First-principles data

* BaGeP2 (space group I-42d): SevenNet-0 (machine-learned potential) bulk elastic modulus 45 GPa
* antiperovskite Mn3CuN: PBEsol (remark: not the ground state) heat of formation -0.2 eV per atom
* In3Al4SbAs6 (space group Cm): HSEsol m_e* 0.09 mₑ
* thortveitite-type Sc2Ge2O7 (space group C2/m), biaxial ε_∥ = -1.5%, (100) plane: PBEsol lowest optical phonon frequency at Γ (imaginary shown as negative) -55.19 cm⁻¹, mean clamped-ion dielectric constant 3.899, n_avg (long-wavelength limit, mean over directions) 1.975 [observed: unstrained Sc2Ge2O7 (C2/m): refractive index 1.847]
* ScAgZrS4 (space group Imma): r2SCAN+rVV10 orientationally averaged effective hole mass (harmonic average) 0.403 mₑ
* NaBaAs (space group F-43m): PBEsol average volume per atom 34 Å³ per atom
* SnSe (space group Cmc21): rev-vdW-DF2 heat of formation -0.5 eV per atom [observed: SnSe (Pnma): formation enthalpy -94.1 kJ/mol, or -0.488 eV/atom (298 K)]
* InBNP (space group P3m1), at 7.5 GPa: PBEsol0 computed band gap E_g 1.5 eV